Simulation summary

N12-SX predicts that FrScSe₂(112̄0) [No. 194] (film 4.0 angstroms in thickness) has a calculated smallest direct gap of 3.396 eV.

PBEsol predicts that Li_Ga in Pd₄Ga₃Ge [No. 146] (substitution level 1/12) has a substitution energy of -0.38 eV.

HSEsol gives W5Si3-type pentavanadium trisilicide(101) (film 6.3 angstroms in thickness) a calculated band gap of 0.00 eV. When bulk V5Si3 (I4/mcm) is measured, the band gap is 0 eV (metallic, no gap).

HSE06 predicts that CaLi₄AsP [No. 10] (remark: doubtful: it includes the strain energy of another functional's geometry) has an energy of mixing from CaLi4P2 and CaLi4As2 in the R-3m structure of 2.605 meV/atom.

HSE06 gives PdPtGe [No. 119] (remark: doubtful: it includes the strain energy of another functional's geometry) a formation energy of -0.59 eV/atom.

PBEsol gives Ta₂Ni₅(010) [No. 72] (film 10.9 angstroms in thickness) a work function of 4.82 eV.

rVV10 predicts that a sheet of MoReS3Te [Pmn21] (1 layer) has a cleavage energy of 0.54 J/m2.

r2SCAN gives Pt₂AgTe₃ [No. 164] a density of states within about 0.4 eV of the Fermi level of 0.295 states/eV per atom.

MACE-MPA-0 (machine-learned potential) predicts that the (001) surface of scheelite LuNbO4 [I41/a] (8.1 Å film) has a surface energy of 0.78 J/m2.

r2SCAN predicts that a neutral Ge-on-Au antisite in Ba3Au2Ge4 [C2/m] (27-atom cell) has a mean outward shift of the defect site's first shell of neighbours of -0.015 Å and a largest shift of a host atom of 0.186 Å.

SevenNet-l3i5 (machine-learned potential) predicts that V_Fe× (next to 4 Fe and 4 Ni) in Fe₂NiGa [No. 216] (32-atom supercell, referenced to the pure elements) has a formation energy of 1.15 eV.

PBEsol gives Al_Ga (14-fold site) in MnCo₄Ga₃ [No. 166] (substitution level 1/12) a density of states within about 0.4 eV of the Fermi level of 0.621 states/eV per atom, a net spin moment of the cell of 18.01 μB and a largest spin moment on one atom of 2.941 μB.

r2SCAN gives Y₂Pd₅PtSi [No. 8] a mean distance from Pt to its nearest neighbour of 2.351 Å and a mean distance from Pd to its nearest neighbour of 2.381 Å.

r²SCAN+rVV10 predicts that an isolated sheet of cadmium dibromide (CdBr₂) [No. 166] (1-layer slab) has a cleavage energy of 0.20 J/m2.

HSE06 predicts that the (100) face of tristrontium diarsenide (Sr₃As₂) [No. 71] (film 11.4 angstroms in thickness) has a work function of 3.24 eV.

r²SCAN+rVV10 gives BeCd₃S₄(100) [No. 121] (film 8.4 angstroms in thickness) a calculated smallest direct gap of 0.959 eV.

PBEsol predicts that Ag₂HgGeSSe₃(010) [No. 8] (film 12.4 angstroms in thickness) has an ionization potential of 5.78 eV.

PBEsol gives Al substituting for Pt (next to 3 Pt and 3 Te) in Pt2Te3 [C2/m] (1 in 12) a substitution energy of 0.31 eV.

OFR2 predicts that HfZrCTe [No. 164] has a density of states within about 0.4 eV of the Fermi level of 0.264 states/eV per atom.

PBEsol+SOC predicts that cubic BaNbO₃ has a density of states within about 0.4 eV of the Fermi level of 0.249 states/eV per atom.

PBEsol gives the (100) surface of Fe4Pd4Ni [I4/mmm] (8.0 Å film) a surface energy of 2.14 J/m2.

r²SCAN+SOC predicts that a neutral Si vacancy in YRh4Si2 [P42/mnm] (28-atom cell) has a density of states within about 0.4 eV of the Fermi level of 0.687 states/eV per atom.

r²SCAN+rVV10 predicts that Y₂Ni₂Al₃Ga [No. 8] has a density of states within about 0.4 eV of the Fermi level of 0.405 states/eV per atom and an energy of mixing from YNiGa2 and YNiAl2 in the Cmcm structure of -0.568 meV/atom.

PBEsol gives TiNbGe₂Si₂(100) [No. 5] (film 6.4 angstroms in thickness) a calculated band gap of 0.00 eV.

HSE06 gives a vanadium substitutional on niobium (site 1 of 2) in niobium trisulphide-I [No. 2] (substitution level 1/8) (remark: doubtful: it includes the strain energy of another functional's geometry) a substitution energy of 0.81 eV.

PBEsol gives Zr₂Co₂Al(010) [No. 71] (film 7.8 angstroms in thickness) a work function of 4.31 eV.

r²SCAN+SOC gives W₃AgRh₈ [No. 2] (middle dopant pair) a density of states within about 0.4 eV of the Fermi level of 0.680 states/eV per atom.

SCAN+rVV10 predicts that Al₃In₂P₂Sb₃ [No. 44] has a hole mass (harmonic mean over directions) of 0.174 m_e.

r2SCAN predicts that WIrNi4 [F-43m] has a density of states within about 0.4 eV of the Fermi level of 1.002 states/eV per atom.

PBEsol gives Ba₄SrMg₃Si₄ [No. 6] a transverse speed of sound in a polycrystal of 2.331 km/s and an elastic Debye temperature of 251.8 K.

PBEsol gives a neutral Cs vacancy (11-fold site) in Cs2Sb [Pnma] (48-atom cell, Cs-rich) a formation energy of 0.95 eV.

r2SCAN gives the (311) surface of Pt3Al [Pm-3m] (5.8 Å film) (remark: doubtful: the cells may differ in a second way, such as a distortion that only some of them made, so their differences needn't come from the stated change) a surface energy of 2.01 J/m2.